| compound | space group | system | theory | largest spin moment on one atom [μB] |
|---|---|---|---|---|
| CaVO₃ | R3c | cell parameters taken from CaNbO₃ | MS-PBEl | 0.980 |